DFT results

Crystal; Case; Functional; Remark; Result
bcc Mo(110) / Sc-terminated C15 Al2Sc(111) junction; ordered bottom → top, 14:4 lateral supercell, strained ≤1.9%, close-packed directions in parallel; PBEsol + Landauer transport; "the same calculation in r2SCAN missed its lab check on sharp joins of pure metals; an idealized interface"; "RA 1.87 fΩ m²; average reflection probability R for electrons incident from the lower Mo side 73.9 %; mean electron reflection probability, upper Al₂Sc side 42.6 %; G/A (Landauer) 0.3114 ×10¹⁵ S/m²"
fcc copper(111) electrodes sandwiching roughly 10 Å of melt-quenched Ta₃SiN₂; mean of 3 small samples, listed from the bottom up, close-packed rows parallel, the two leads twinned; r²SCAN + Landauer transport; "this method missed its lab check on sharp joins of pure metals; a learned potential made the glass"; RA 2.63 fΩ m²